PtZn₂Ga₈ (#12) by r2SCAN => CIE L* 87, CIE a* 0.00, colour coordinate b* 0.00, metric chroma C*_ab 0.00
Ce₂PuO₄Te (#123) by r²SCAN+U => magnitude of m_s(Ce) with SOC 0.79 μB, magnitude of m_s(Pu) with SOC 3.75 μB, net spin moment with SOC 5.82 μB per formula unit